DFT results

r2SCAN on HSE06 geometries predicts that a Fe–vacancy defect pair (FeGa–VGa) in wurtzite GaN [P63mc] (charge -2, spin 3, about C1 symmetry, nucleus: N with 1 Fe at 1.84 Å and 2 Ga at 1.86 to 1.87 Å, 1.84 Å from the atom with the most spin) (remark: in a test radical the isotropic part was over 25% off the all-electron value) has an isotropic hyperfine parameter A_iso of ¹⁴N of 7.55 MHz and an axial part b of the ¹⁴N hyperfine interaction (A∥ = a_iso + 2b) of 1.17 MHz.
r²SCAN predicts that an O atom (bonded to 2 In, 1 Ga and 1 Zn at 2.07 to 2.25 Å) in amorphous 1:4:1 indium-gallium-zinc oxide (defect-free quenched configuration #1) (remark: such values missed their lab check; a learned potential made the glass) has a ¹⁷O C_Q of -1.64 MHz and a quadrupolar asymmetry parameter η_Q of 0.57.
PBEsol on HSE06 geometries gives a P substitutional on N (PN) in beta-Si3N4 (charge +1, spin 1/2, on the N site with 3 Si at a mean 1.73 Å, about C3h symmetry, nucleus: Si with 4 N at 1.73 to 1.76 Å, 3.38 Å from the atom with the most spin, mean of 6 alike) (remark: this charge is never the stable one) a Voronoi spin population of the atom of 0.002 electrons.
harmonic transition-state theory on optB88-vdW//rev-vdW-DF2 gives the reaction NiCl2* + Si* → NiCl* + SiCl* on Si-terminated NiSi2(111) (remark: the same calculation in rev-vdW-DF2 missed its lab check on barriers; the path may rise further; the barrier may be too low, as DFT didn't follow the whole path; a lower minimum lies just before the saddle; only an estimate, as no saddle converged) a log10 of the site-normalized forward rate constant in s⁻¹ at unit coverages, 200 °C of 10.3, a log10 of the site-normalized forward rate constant in s⁻¹ at unit coverages, 300 °C of 10.7 and a log10 of the site-normalized forward rate constant in s⁻¹ at unit coverages, 400 °C of 11.0.